DFT results

With LAK on r2SCAN geometries, we obtain for a Zn atom (bonded to 4 O; 2.36 Å from the defect) at an O vacancy with one H 3.8 Å away (charge -1; as H on metal; the missing O was bonded to 3 Ga; the metals nearest to the vacant site are Ga at 1.4 Å, In at 2.1 Å, Zn at 2.4 Å, Ga at 3.3 Å and Ga at 3.4 Å) in amorphous indium gallium zinc oxide with an atomic ratio of In:Ga:Zn = 1:3:2 (remark: such values missed their lab check; a learned potential made the glass; metals trap two of the electrons, and in HSE06 such forms are almost never as stable as charge +1) a quadrupole coupling C_Q of ⁶⁷Zn of -18.5 MHz. With LAK on r2SCAN geometries, we obtain for a Zn atom (bonded to 4 O at 1.92 to 2.03 Å) in amorphous In-Zn-O with In:Zn = 1:2 (pristine, quenched model 4) (remark: such values missed their lab check; a learned potential made the glass) a quadrupole coupling C_Q of ⁶⁷Zn of 20.7 MHz.